Hf₃SrN₄ (0001) surface (No. 166), slab: large by RPBE => E_ads(H) from RPBE -0.46 eV, E_ads(S) from RPBE -2.24 eV, RPBE adsorption energy of H relative to that of S 1.78 eV
GaHf₂Ge (No. 11) by RPBE => E_ads(H) from RPBE -0.473 eV
HfMo2 (Fd-3m), (311) surface by RPBE => E_ads(H) from RPBE -0.916 eV
NaTlBi (Pnma), (101) surface by RPBE (remark: relaxed again to a volume 9% larger than its try's) => E_ads(H) from RPBE 0.35 eV
stannite SnHgCu₂Te₄ (001) surface by RPBE (remark: relaxed again to a volume 10% larger than its try's) => E_ads(H) from RPBE 0.96 eV, ΔE_ads(OH) at the RPBE level 1.28 eV, RPBE ΔΔE_ads (H − OH) -0.33 eV
AuPr₂P₃ (111) surface (No. 62) by RPBE => E_ads(H) from RPBE -0.218 eV, ΔE_ads(CO) at the RPBE level -0.41 eV, RPBE ΔΔE_ads (H − CO) 0.19 eV
ScHf3N4 (Pm-3m), (100) surface by RPBE => E_ads(H) from RPBE -0.51 eV
Ni₂Se (010) surface (No. 63) by RPBE => E_ads(H) from RPBE 0.07 eV, E_ads(S) from RPBE 1.443 eV, RPBE adsorption energy of H relative to that of S -1.37 eV
InPd₁₄Mg (101) surface (No. 123) by RPBE => E_ads(H) from RPBE -0.47 eV, E_ads(O) from RPBE 1.06 eV, RPBE adsorption energy of H relative to that of O -1.53 eV
Pd₃Se₂ (10-11) surface (No. 155) by RPBE => E_ads(H) from RPBE 0.31 eV, E_ads(S) from RPBE 0.28 eV, RPBE adsorption energy of H relative to that of S 0.03 eV
Ni₄Sc₃Si₄ (121) surface (No. 71) by RPBE => E_ads(H) from RPBE -0.62 eV
In₄GeS₃ (001) surface (No. 139) by RPBE => E_ads(H) from RPBE 0.15 eV, ΔE_ads(OH) at the RPBE level 0.23 eV, RPBE ΔΔE_ads (H − OH) -0.08 eV
palladium(II) selenide (PdSe) (No. 84) by RPBE => E_ads(H) from RPBE 0.02 eV
TlLi₃ (No. 225) by RPBE => E_ads(H) from RPBE -0.537 eV, ΔE_ads(CO) at the RPBE level -0.53 eV, RPBE ΔΔE_ads (H − CO) 0.00 eV
BeZnGe2As4 (I-42m), (102) surface by RPBE => E_ads(H) from RPBE 0.04 eV
FeB-type TiSi (Pnma), (210) surface by RPBE => E_ads(H) from RPBE -0.08 eV
β-zirconium monosilicide (111) surface (No. 63) by RPBE => E_ads(H) from RPBE -0.20 eV, E_ads(Cl) from RPBE -1.39 eV, RPBE adsorption energy of H relative to that of Cl 1.20 eV
ordered NiGe₀.₇₅Si₀.₂₅ (No. 11) by RPBE => E_ads(H) from RPBE -0.04 eV, ΔE_ads(OH) at the RPBE level -0.22 eV, RPBE ΔΔE_ads (H − OH) 0.18 eV
beta-NiMn (110) surface by RPBE => E_ads(H) from RPBE -0.44 eV, ΔE_ads(OH) at the RPBE level -0.54 eV, RPBE ΔΔE_ads (H − OH) 0.09 eV
Nb₂Ta₃B₆ (131) surface (No. 65) by RPBE => E_ads(H) from RPBE -0.475 eV
Ga₃Mn₂ (121) surface (No. 83) by RPBE => E_ads(H) from RPBE -0.08 eV, E_ads(Cl) from RPBE -0.73 eV, RPBE adsorption energy of H relative to that of Cl 0.65 eV
Sn₄Rh₂Pr (100) surface (No. 62) by RPBE => E_ads(H) from RPBE -0.02 eV, ΔE_ads(CO) at the RPBE level -0.984 eV, RPBE ΔΔE_ads (H − CO) 0.96 eV
Pd₂Mg₄Sr (100) surface (No. 136) by RPBE => E_ads(H) from RPBE -0.35 eV, ΔE_ads(CO) at the RPBE level -0.658 eV, RPBE ΔΔE_ads (H − CO) 0.31 eV
In₄NiNd (112) surface (No. 63) by RPBE => E_ads(H) from RPBE -0.36 eV, ΔE_ads(OH) at the RPBE level -0.74 eV, RPBE ΔΔE_ads (H − OH) 0.38 eV
GaMnCo₂ (100) surface (No. 123), slab: large by RPBE => E_ads(H) from RPBE -0.67 eV, E_ads(S) from RPBE -2.47 eV, RPBE adsorption energy of H relative to that of S 1.80 eV
AgAuZn2 (Fm-3m), (110) surface by RPBE => E_ads(H) from RPBE 0.28 eV, ΔE_ads(CH₃) at the RPBE level 1.23 eV, RPBE ΔΔE_ads (H − CH₃) -0.95 eV
Pt3Te8 (R-3), (10-10) surface by RPBE => E_ads(H) from RPBE 0.04 eV, E_ads(O) from RPBE 1.59 eV, RPBE adsorption energy of H relative to that of O -1.55 eV
CaCu4Al8 (I4/mmm), (100) surface by RPBE => E_ads(H) from RPBE -0.35 eV
Ni₃Zr₂ (101) surface (No. 43) by RPBE => E_ads(H) from RPBE -0.66 eV, E_ads(S) from RPBE -2.88 eV, RPBE adsorption energy of H relative to that of S 2.23 eV
GdPb3 (Pm-3m), (111) surface by RPBE => E_ads(H) from RPBE 0.45 eV, ΔE_ads(OH) at the RPBE level -0.87 eV, RPBE ΔΔE_ads (H − OH) 1.33 eV
ZrCo2Si2 (I4/mmm), (001) surface by RPBE => E_ads(H) from RPBE -0.42 eV, E_ads(N) from RPBE -1.45 eV, RPBE adsorption energy of H relative to that of N 1.03 eV
RuTcZr₂ (110) surface (No. 225) by RPBE => E_ads(H) from RPBE -0.942 eV